Simulation summary

Compound, Symmetry, System, Functional, Result
W2Ta2GeSi7, "Imm2, orthorhombic", -, DFT (LDA), density of states within about 0.4 eV of the Fermi energy 0.260 states/eV per atom
Co3Fe13, "P4/mmm, tetragonal", -, DFT-PBE, density of states within about 0.4 eV of the Fermi energy 0.762 states/eV per atom; degree of spin polarisation around EF 12.50 %; highest spin magnetic moment among all atomic sites 2.494 μB
Si2CGe, "P3m1, trigonal", "(0001) biaxial strain, ε = +1%", GFN1-xTB (tight binding), density of states within about 0.4 eV of the Fermi energy 0.093 states/eV per atom; E_strain 1.942 meV atom⁻¹; direction-averaged in-plane stress σip (positive for tension) 1.927 GPa
Cr3WO8, "Pm, monoclinic", "(001) biaxial strain, ε = -0.5%", DFT-PBE, density of states within about 0.4 eV of the Fermi energy 0.327 states/eV per atom; degree of spin polarisation around EF 77.37 %; highest spin magnetic moment among all atomic sites 2.124 μB; E_strain 0.333 meV atom⁻¹; direction-averaged in-plane stress σip (positive for tension) -1.027 GPa